Y8As3PS3 (#166), neutral hydrogen interstitial defect, 30-atom cell, from the pure elements by DFT (r2SCAN) => ΔEf -0.6 eV
NaLaHf2O6 (#44), neutral lanthanum-on-hafnium antisite, 30-atom cell, from the pure elements by hybrid DFT (HSE06) => ΔEf 5.2 eV
HfCoNi4 (#216), neutral cobalt vacancy, 24-atom cell, from the pure elements by hybrid DFT (HSE06) (remark: doubtful: it includes the strain energy of another functional's geometry) => ΔEf 2.0 eV
MgY4Te5 (I4/m), neutral B interstitial, 30-atom cell, from the pure elements by MACE-MPA-0 (machine-learned potential) => ΔEf 1.5 eV
Ba2Pd6BSb (#12), neutral barium vacancy, 30-atom cell, from the pure elements by MS0 (remark: doubtful: it includes the strain energy of another functional's geometry) => ΔEf 3.5 eV
Ga5As3Sb2 (#119), neutral antimony vacancy, 30-atom cell, from the pure elements by hybrid DFT (HSE06) (remark: doubtful: it includes the strain energy of another functional's geometry) => ΔEf 3.1 eV
MgZr6Sn (#187), neutral zirconium vacancy (site 1 of 2), 24-atom cell, from the pure elements by DFT (LDA) (remark: doubtful: it includes the strain energy of another functional's geometry) => ΔEf 2.5 eV
V6WO12 (R-3), neutral O vacancy (4-fold site), 38-atom cell, from the pure elements by DFT (r2SCAN) => ΔEf 5.1 eV
GaB4P5 (#160), neutral lithium interstitial defect, 30-atom cell, from the pure elements by DFT (LDA) (remark: doubtful: it includes the strain energy of another functional's geometry) => ΔEf 1.0 eV
Sb4Te2S (#166), neutral antimony-on-sulfur antisite, 28-atom cell, from the pure elements by DFT (LDA) (remark: doubtful: it includes the strain energy of another functional's geometry) => ΔEf 1.0 eV
TiPdIn (P63/mmc), neutral In-on-Ti antisite, 36-atom cell, from the pure elements by DFT (PBEsol) (remark: doubtful) => ΔEf 0.9 eV
Pd7Cu2 (#162), neutral palladium vacancy (next to 6 Cu and 6 Pd), 27-atom cell, Pd-rich by hybrid DFT (HSE06) (remark: doubtful: it includes the strain energy of another functional's geometry) => ΔEf 1.4 eV
Ba8Bi5Se (#82), neutral bismuth vacancy (site 2 of 2), 28-atom cell, from the pure elements by N12 (remark: doubtful: it includes the strain energy of another functional's geometry) => ΔEf 1.3 eV
In3Al2As5 (#12), neutral aluminum vacancy, 30-atom cell, from the pure elements by DFT (PBEsol) => ΔEf 1.9 eV
Ge10Si5C (P1), neutral Ge vacancy (site 4 of 10), 32-atom cell, from the pure elements by hybrid DFT (HSE06) (remark: doubtful: it includes the strain energy of another functional's geometry) => ΔEf 2.4 eV
Cd5ZnS5Te (P3m1), neutral S vacancy (site 2 of 5), 36-atom cell, from the pure elements by DFT (PBEsol) => ΔEf 3.0 eV
Rb3BiF6 (#146), neutral rubidium vacancy (site 2 of 3), 30-atom cell, from the pure elements by r²SCAN+rVV10 => ΔEf 5.1 eV
MoIrSi (#62), neutral iridium vacancy, 24-atom cell, from the pure elements by DFT (r2SCAN) => ΔEf 2.3 eV
Li2YScSe4 (#10), neutral lithium-on-yttrium antisite, 32-atom cell, from the pure elements by DFT (PBEsol) => ΔEf 4.5 eV
Al7P2As3Sb2 (#160), neutral aluminum self-interstitial, 56-atom cell, from the pure elements by optB88-vdW (remark: doubtful: it includes the strain energy of another functional's geometry) => ΔEf 2.9 eV
NbMo3S8, neutral molybdenum vacancy (site 3 of 3) in a sheet, 36-atom cell, from the pure elements by optB88-vdW (remark: doubtful: it includes the strain energy of another functional's geometry) => ΔEf 6.4 eV
MgPd5Te (#123), neutral magnesium vacancy, 28-atom cell, from the pure elements by hybrid DFT (HSE06) (remark: doubtful: it includes the strain energy of another functional's geometry) => ΔEf 3.8 eV
W2V2S5Te3 (#6), neutral sulfur-on-tungsten antisite (3-fold site), 24-atom cell, from the pure elements by HSE06+D3(BJ) (remark: doubtful: it includes the strain energy of another functional's geometry) => ΔEf 2.6 eV
GeSi7C7Sn (Cm), neutral Ge-on-Si antisite (site 5 of 7), 48-atom cell, from the pure elements by DFT (r2SCAN) => ΔEf 1.1 eV